optB88-vdW on rev-vdW-DF2 geometries predicts that an ordered monolayer of the thiol C18H38S (R-SH → RS* + ½ H2, R = octadecyl) on (111) face of bare aluminum (grafting density 3.63 molecules/nm², 1 per simulation cell) (remark: not checked against measurements; noisy by about 0.05 eV) has a φ (uncoated substrate) of 4.23 eV. rev-vdW-DF2 gives an ordered monolayer of the phosphonic acid C6H7O3P (R-PO(OH)2 → RPO3H* + ½ H2, R = phenyl) on (111) face of bare iridium (grafting density 3.93 molecules/nm², 2 per simulation cell) (remark: not checked against measurements) a φ (uncoated substrate) of 5.80 eV. r2SCAN+rVV10 on rev-vdW-DF2 geometries gives an ordered monolayer of the carboxylic acid C11H5F17O2 (R-COOH → RCOO* + ½ H2, R = 1H,1H,2H,2H-perfluorodecyl) on bare (0001) surface of θ-TaN ending in an Ta layer (grafting density 2.69 molecules/nm², 1 per simulation cell) (remark: not checked against measurements) a φ (uncoated substrate) of 5.24 eV.